compound & space group & case & theory & remark & result \\
\hline
polar orthorhombic (Pca21) Hf0.25Zr0.75O2 with Ce on 3.12% of the cation sites & - & stress-free, one quasi-random Zr24Hf7CeO64 cell, uniform polarization reversal through the tetragonal structure & DFT-r2SCAN & not checked against measurements & polarization switching barrier 44.0 meV per formula unit; ΔE between final and initial polarization states, E_final − E_initial, with dopants kept on their original sites -0.1 meV per formula unit; half the switched polarization along c 50.6 μC/cm² \\
amorphous HfO2 surface with an OH density of 6.7 nm⁻² & - & reaction O-H* + HfCp(NMe2)3 → O-Hf(C5H5)(NMe2)2* + HNMe2 (HfCp(NMe2)3 = (cyclopentadienyl)tris(dimethylamido)hafnium), 1.19 nm² cell, gas at 10 Pa & transition-state theory on optB88-vdW//r2SCAN+rVV10 & r2SCAN+rVV10 missed its lab check on sticking probabilities; a lower path may exist; includes a rearrangement of the surface; one patch of a glass that a learned potential made & log10(r_net / s⁻¹) per site at 150 °C, competing reactions neglected 4.1; log10(r_net / s⁻¹) per site at 250 °C, competing reactions neglected 4.1; log10(r_net / s⁻¹) per site at 350 °C, competing reactions neglected 4.0; log10(r_net / s⁻¹) per site at 450 °C, competing reactions neglected 3.9 \\
a-InGaZnO4 obtained at a quenching rate of 270 K ps⁻¹ & - & Zn atom (bonded to 4 O at 1.91 to 2.00 Å), defect-free, quenched sample 6 & DFT-r2SCAN & such values missed their lab check; a learned potential made the glass & zinc-67 quadrupolar coupling C_Q -21.6 MHz; asymmetry ηQ of the quadrupole coupling tensor 0.54 \\
carbon & No. 227 & Te_C, charge -1, 1 unpaired electron, Te relaxed off the site, no free-carrier scattering, 1e20 defects/cm³, 300 K, relaxation-time approximation & PBEsol (partly with r2SCAN force constants) + T-matrix and Boltzmann transport & the same calculation in r2SCAN missed its lab check on dopants that give free carriers; leaves out scattering by the defect's spin or reorientation; from a small supercell, whose images affect the defect strongly & frequency at which the cumulative κL reaches 50% of its total 9.1 THz; phonon mean free path Λ corresponding to a normalized cumulative thermal conductivity of 50% 110 nm \\
gaseous Al(OSiH3) & - & name: (siloxo)aluminium & ωB97X-D3(BJ) & - & distance between the aluminum and oxygen atoms 1.697 Å \\
MoOCl4(ads) → MoCl4(ads) + O(ads) on Mo(110) at a B precoverage of 23.2 nm⁻² & - & 1.12 nm² cell & optB88-vdW//rev-vdW-DF2 & the same calculation in rev-vdW-DF2 missed its lab check on clean surfaces' barriers; an adsorbed state may be short-lived; an earlier saddle may be higher & reaction barrier measured from the adsorbed reactant 0.98 eV \\
a-In–Ga–Zn–O with cation ratio In:Ga:Zn = 2:1:2 & - & In atom (bonded to 5 O; 2.77 Å from the defect) at interstitial H (charge +1; as a hydroxyl; nearest metals Zn at 2.5 Å, Zn at 2.6 Å, In at 2.8 Å, Zn at 2.9 Å and Zn at 3.0 Å) & HSE06 on r2SCAN geometries & such values missed their lab check, which had only other elements; a learned potential made the glass & C_Q(¹¹⁵In) -234 MHz \\
a-In–Ga–Zn–O with cation ratio In:Ga:Zn = 10:1:1 & - & Ga atom (neighbours O at 1.79, 1.84 and 1.85 Å; H at 1.63 Å; nearest metal In at 3.11 Å; 1.63 Å from the defect) at an O vacancy holding one H (charge +1; as H on metal; the missing O was bonded to 2 In and 1 Ga; nearest metals Ga at 2.0 Å, In at 2.4 Å, In at 2.7 Å, In at 3.1 Å and In at 3.3 Å) & LAK on r2SCAN geometries & such values missed their lab check; a learned potential made the glass; the sign means little, as η is near 1 & nuclear quadrupole coupling constant C_Q of ⁷¹Ga 8.6 MHz; asymmetry ηQ of the quadrupole coupling tensor 0.95 \\
clean (100) surface of TiN & - & reaction HfCl4 → HfCl3* + Cl* at a full inhibitor layer of trimethoxy(propyl)silane (bound by Si(nPr)(OMe)3 → SiC5H13O2* + CH3O*; 1.7 per nm²), 1.78 nm² cell, gas at 10 Pa & transition-state theory on optB88-vdW//r2SCAN+rVV10 & not checked against measurements; from a constrained structure, not a true saddle; its electronic state is in doubt; with estimated vibrations & log10(r_net / s⁻¹) per site at 150 °C, competing reactions neglected 4.2; log10(r_net / s⁻¹) per site at 250 °C, competing reactions neglected 4.1; log10(r_net / s⁻¹) per site at 350 °C, competing reactions neglected 4.0 \\
4H-SiC(0001), with one H on each top Si atom, after replacing 6.1 H per nm² by F & - & 0.98 nm² cell & r2SCAN+rVV10 & on the hexagonally stacked one of this polytype's two terraces & mean net atomic charge (Bader) before modification, surface Si that gains 1 added F neighbours 2.87 e; mean atoms-in-molecules (AIM) Bader charge after the modification for surface Si having 1 added F in its coordination shell 3.05 e; pre-modification average Si–C back-bond distance (bonds that remain unbroken) at surface Si sites that bind 1 added F 1.879 Å; dbb(Si–C), mean over intact back bonds, after modification, surface Si bonded to 1 added F 1.868 Å \\
amorphous In-Zn-O with In:Zn = 1:5 & - & O atom (bonded to 1 In and 3 Zn at 1.93 to 2.12 Å), defect-free, quenched sample 2 & DFT-r2SCAN & such values missed their lab check; a learned potential made the glass & ¹⁷O quadrupole coupling C_Q (eQV_zz/h) -1.22 MHz; asymmetry ηQ of the quadrupole coupling tensor 0.41 \\
gas-phase reaction Al(N(CH3)2)2(iPr-amd) → Al(CH3CH(CH3)NC(CH2)NCH(CH3)CH3)(N(CH3)2) + HN(CH3)2 & - & iPr-amd: N,N'-diisopropylacetamidinate & PBE0-D3(BJ) & - & transition-state imaginary frequency, given as a positive number 1428 cm⁻¹; transition-state C–H bond length for the bond being broken 1.468 Å; transition-state Al–N bond length for the bond being broken 1.932 Å; r(N···H) of the newly forming bond in the transition structure 1.385 Å \\
the fourth transition state in the aqueous cleavage of the Si-Ge bond of SiHF2-GeH3 (a cluster model of SiGe) by HF2⁻ & - & 3 further explicit waters, etchant at 1 mol/L, associative path; at this point: H transfer & B3LYP-D4/C-PCM & - & r(Si–Ge_leaving) 4.453 Å; absolute value of the imaginary frequency 337 cm⁻¹ \\
OSG (SiCOH) with two methyl groups per three Si atoms (modeled as Si27C18O45H54) & - & reaction Si-O + NH3 → Si-NH2 + H-O of one molecule with one Si-O bond, at one 1.63 Å bond picked as typical, with the attacked Si bonded to 3 O and 1 C, and the leaving O to 2 Si at an angle of 148° to the bond & PBE0-D3(BJ) on r2SCAN+rVV10 geometries & not checked against measurements; the glass is a bond-switching model & pre-reaction complex (PRC) formation energy from the free gas molecule and the empty glass host -0.16 eV \\
hydroxylated (0001) surface of α-Al2O3 with a bridging OH density of 15.3 nm⁻² & - & C atom (in a molecule with no bond to the surface; bonded to 2 C and N) of intact adsorbed aniline, coverage 0.73 per nm² & r2SCAN ΔSCF on r2SCAN+rVV10 geometries & not checked against measurements & C 1s core-level shift relative to C bonded to N and 2 C in gas-phase aniline -0.60 eV; initial-state part of the C 1s shift (relative to C bonded to N and 2 C in gaseous aniline) 0.25 eV; final-state (screening) part of the C 1s shift (relative to C bonded to N and 2 C in gaseous aniline) -0.85 eV \\
elementary step AlH3I* + TaI4* → TaHI4* + AlH2I* on Al-terminated Al3Ta(110) & - & - & rev-vdW-DF2 & this method puts whole depositions too far uphill & reaction energy E_rxn, non-interacting separate adsorbates -0.02 eV \\
gaseous CH3CO & - & name: acetyl radical & ωB97M-V//ωB97X-D3(BJ) & - & adiabatic ionization energy (AIE) 6.91 eV; AEA 0.39 eV \\
amorphous HfO2/amorphous InGaZn4O7 heterostructure & - & Ga atom (bonded to 3 O at 1.88 to 1.94 Å and 1 N at 1.90 Å; bonded to the added N; at the interface) at an O vacancy with 2 N in place of 2 O beside it (charge 0; 1.1 Å into the amorphous InGaZn4O7 from the interface) in a stack & HSE06 ΔSCF & atoms' shifts narrowly missed their lab check; one small model of the interface; includes a wider rearrangement of the stack & core-level shift (CLS) of Ga 2p from its mean binding energy inside the pristine (defect-free) amorphous InGaZn4O7 -0.66 eV \\
pristine copper (111) substrate & - & Si atom (in C6H16NSi; bonded to 2 H and N, and to 3 Cu of the surface) of reacted SiH3(NiPr2) (split into C6H16NSi (on Cu) and H (on Cu)), coverage 1.14 per nm² & PBEsol ΔSCF on r2SCAN+rVV10 geometries & not checked against measurements; other products may be lower & vacuum-referenced Si 2p3/2 BE shift (adsorbate-free substrate's work function added) from the gas-phase SiH3(NiPr2) value for Si with bonds to 3 H and N -1.39 eV \\
free-standing (0001) film of 4 cation layers cut from hexagonal (P-3m1) La2O3 & - & indexed on a 3.9 × 3.9 × 6.1 Å cell, at +2% biaxial strain, bare & r2SCAN+rVV10 & not checked against measurements & mean effective coordination number CN_eff for cation plane 1 from the top surface and its counterpart from the bottom surface 5.0; mean effective coordination number CN_eff for cation plane 2 from the top surface and its counterpart from the bottom surface 6.1 \\
amorphous Si3N4 with 4.3×10¹⁴ cm⁻² NH2 and 4.3×10¹⁴ cm⁻² NH & - & reaction NH2* + PhSH → SPh* + NH3 (PhSH = benzenethiol), 1.16 nm² cell & r2SCAN+rVV10 & its edge-sharing tetrahedra may be unusually reactive; one patch of a glass that a learned potential made; the slab has a lower form & newly formed Si-S bond length in the product 2.17 Å \\
antiparallel-stacked bilayer HfSe2 (AbC CbA) & - & at -2% biaxial strain, sites lettered from the bottom, anions in capitals & r2SCAN+rVV10 & not checked against measurements & energy referenced to the AbC AcB stacking order 67.27 meV per unit cell; spacing of the atomic planes bounding the van der Waals gap 3.712 Å \\
pristine rhodium (111) substrate & - & Si atom (in C6H18N3Si; bonded to 3 N, and to 2 Rh of the surface) of reacted SiH(NMe2)3 (split into C6H18N3Si (on Rh) and H (on Rh)), coverage 1.01 per nm² & RPBE ΔSCF on r2SCAN+rVV10 geometries & not checked against measurements; other products may be lower & core-level Si 2p3/2 binding-energy shift (relative to Si bonded to H and 3 N in gaseous SiH(NMe2)3, after adding the adsorbate-free surface's work function) -0.33 eV \\
gaseous VBr⁻ & - & quartet, anion of: vanadium monobromide & PBE0-D3(BJ)//ωB97X-D3(BJ) & a ground state's spin is unsure & sextet–quartet electronic energy gap, E(sextet) − E(quartet) -0.03 eV \\
an intermediate of the gas-phase ligand exchange CuI + Al(CH3)3 → Cu(CH3) + Al(CH3)2I & - & singlet, with both the old and the new bonds & ωB97X-D3(BJ) & - & entropy relative to the separated reactants at 298 K and 1 bar -153.6 J/(mol K); length of the extra copper-aluminum bond connecting the two reaction partners 2.37 Å; Mayer bond order of the additional Cu–Al bond between the two reactants 0.29; sum of Hirshfeld atomic charges Σq over the fragment from reactant 1 0.16 e \\
gallium nitride & - & Ti_i, charge +1, spin 3/2, about C3v symmetry & r2SCAN on HSE06 geometries & the ground state is unsure & total spin-up minus spin-down population of the Ga atoms 0.46 electrons; total spin-up minus spin-down population of the N atoms 0.70 electrons; total spin-up minus spin-down population of the Ti atoms 1.83 electrons \\
transformation of the [NbO(OH)3(H2O)2] octahedron into the [NbO(OH)3(H2O)] trigonal bipyramid in water (spin multiplicity 1 for both) & - & balanced by liquid water & ωB97M-V/SMD//B3LYP-D4 with 12 explicit outer waters and a learned potential's vibrations & not checked against measurements; unsure by about 10 kJ/mol & ΔG° at 25 °C 29.0 kJ mol⁻¹ \\
interstitial oxygen in amorphous indium zinc oxide (In:Zn = 5:1) & - & mean over sites, Fermi level at the conduction band minimum, against ½O2 & HSE06 (relaxed in HSE06) & a learned potential made the glass; not checked against measurements, and a related check on crystals missed & E_f (q = 0) 0.67 eV; E_f (q = -1) 0.65 eV; E_f (q = -2) -0.26 eV \\
SiCl(CH3)3 adsorbate on Ni(111) & - & - & rev-vdW-DF2 & - & minimum bond length from adsorbed-species chlorine to surface nickel 2.44 Å; maximum C-Si bond length within the adsorbate 1.87 Å; Si–Cl bond length in the adsorbate 2.15 Å \\
ML SnS (SnS structure) & - & in a form with no polar shift, on the polar form's lattice & r2SCAN+rVV10 & not checked against measurements & relative energy (polar phase set to zero) 124.56 meV per 4-atom cell \\
gaseous Ti(SiH2Cl)Cl3 & - & - & ωB97X-D3(BJ) & - & dipole moment 1.08 D \\
Si-for-S substitution in a freestanding 2H-phase MoS2 monolayer & - & - & r2SCAN+rVV10 with spin–orbit coupling & such values missed their lab check & E(+2/+1) - E_VBM -0.69 eV; E_CBM - E(+2/+1) 2.42 eV; (+2/+1) transition level referenced to vacuum -6.82 eV; E(+1/0) - E_VBM -0.36 eV; E_CBM - E(+1/0) 2.09 eV; (+1/0) transition level referenced to vacuum -6.49 eV \\